Simulation summary

| crystal | space group | case | method | remark | surface energy γ [J/m2] |
|---|---|---|---|---|---|
| orthorhombic Zn$_{2}$Cd$_{3}$S$_{3}$Se$_{2}$ (100) surface | Imm2, No. 44 | 8.1 Å thick | r2SCAN | - | 0.4 |
| orthorhombic NiBaGe (001) surface | Cmce, No. 64 | 15.4 Å thick | optPBE-vdW | doubtful: it includes the strain energy of another functional's geometry | 1.0 |
| GaNbO4 | P2/c | (001) surface, 7.4 Å film | HSE06 | - | 1.3 |
| tetragonal PdCoLaP$_{2}$ (110) surface | P4/nmm, No. 129 | 6.2 Å thick | TM | doubtful: it includes the strain energy of another functional's geometry | 1.6 |
| MnP-type palladium monosilicide (110) surface | - | 4.4 Å thick | r2SCAN+SOC | doubtful: it includes the strain energy of another functional's geometry | 1.5 |
| tetragonal Nb$_{2}$S (100) surface | P4/nmm, No. 129 | 8.3 Å thick | LDA | doubtful: it includes the strain energy of another functional's geometry | 2.3 |
| SrCaNi3 | P3m1 | (11-20) surface, 8.0 Å film | r2SCAN | - | 1.0 |
| orthorhombic AlNiLaMg (110) surface | Cmc2$_{1}$, No. 36 | 4.0 Å thick | r2SCAN+rVV10 | - | 1.2 |
| Sc5PtAu4 | P4/mmm | (101) surface, 13.2 Å film | SG4 | doubtful: it includes the strain energy of another functional's geometry | 1.6 |
| monoclinic Pd$_{5}$Se (100) surface | C2/m, No. 12 | 15.4 Å thick | OFR2 | doubtful: it includes the strain energy of another functional's geometry | 1.4 |
| orthorhombic AlTi$_{4}$ (100) surface | Imma, No. 74 | 8.8 Å thick | rev-vdW-DF2 | doubtful: it includes the strain energy of another functional's geometry | 2.1 |
| rhombohedral AlGa$_{2}$Ni$_{4}$Y (10-10) surface | R-3m, No. 166 | 5.8 Å thick | r2SCAN | - | 1.8 |